DFT results

1. Ru (space group #225), 1/6[112̄](111) slip, in-plane biaxial strain of +2% (positive = tensile): r2SCAN meta-GGA slip vector length 1.576 Å